hydrogen-covered InN(0001), reaction NH2(g) + H* → NH3(g) (abstraction by a radical) at a surface In atom, 75% H coverage of the top-layer atoms, lateral cell area 1.30 nm²; HSE06-D3(BJ)//r2SCAN+rVV10 (remark: r2SCAN+rVV10 missed its lab check on barriers; its electronic state is in doubt; no saddle was found); overall barrier (largest rise from any state to a later one, desorption included) 1.52 eV
reaction Rh(EtCp)(CO)2* → Rh(EtCp)(CO)* + CO* on Rh(111) precovered with 7.6 CO per nm², slab area 1.57 × 10⁻¹⁴ cm² per cell; RPBE//rev-vdW-DF2 (remark: any barrier to entering the layer is left out); energy of the transition state relative to the gas-phase reactant -0.07 eV
reaction MoO2(acac)2* → MoO(acac)2* + O* on Mo(110) precovered with 9.1 NH per nm², 1.75 nm² cell, acac: acetylacetonate; RPBE//rev-vdW-DF2 (remark: the layer has a lower arrangement that the search missed; the barrier may be too high, as the path starts above the reactants' lowest state; the layer rearranges into a higher form than its reference, and a lower one may exist; any barrier to entering the layer is left out); energy of the transition state relative to the gas-phase reactant 1.61 eV
gas-phase dissociative ionization e⁻ + MgCl(NEtMe) → Mg(NEtMe)⁺ (rearranged) + Cl + 2 e⁻; r2SCAN-D4//ωB97X-D3(BJ) (remark: not checked against measurements); thermochemical threshold energy at 0 K 11.49 eV
bare W(110), C atom (bonded to 3 H and C; one of 2 alike) of intact adsorbed SiMe3(NEt2), coverage 0.88 per nm²; r2SCAN ΔSCF on r2SCAN+rVV10 geometries (remark: not checked against measurements; the hole is probably overscreened in this small cell; a charge-transfer final state, so the main line may lie higher); core-level C 1s binding-energy shift (relative to C bonded to 3 H and C in gaseous SiMe3(NEt2), after adding the adsorbate-free surface's work function) 0.17 eV; final-state (screening) part of the C 1s shift (relative to C bonded to 3 H and C in gaseous SiMe3(NEt2), after adding the adsorbate-free surface's work function) -1.79 eV
hexagonal TaSi<sub>2</sub> [P6<sub>2</sub>22, hexagonal], P interstitial (P<sub>i</sub>), p(P2) = 1 bar, compound formation neglected; RPBE on rescaled r2SCAN geometries (remark: not checked against measurements); log10 of the solubility in P atoms per host atom (100 °C) -51.3; log10 of the solubility in P atoms per host atom (400 °C) -30.8; log10 of the solubility in P atoms per host atom (800 °C) -21.3
β-Ga<sub>2</sub>O<sub>3</sub> [C2/m, monoclinic], substitutional Be on the Ga site (BeGa), Ga tetrahedral site, q = +1, defect density 1e20 cm⁻³, without phonon–carrier scattering; r2SCAN + T-matrix and Boltzmann transport (remark: this method missed its lab check on dopants that give free carriers; the defect's scattering is probably a little low; the longest shear waves are probably too slow); mean phonon-defect scattering rate from the force-constant change alone (1 THz) 1.2 ns⁻¹
amorphous indium-gallium oxide (2:1 In:Ga), Ga atom (bonded to 5 O at 1.89 to 2.07 Å), pristine, quenched model 8; LAK on r2SCAN geometries (remark: such values missed their lab check; a learned potential made the glass); quadrupole coupling C_Q of ⁷¹Ga -10.6 MHz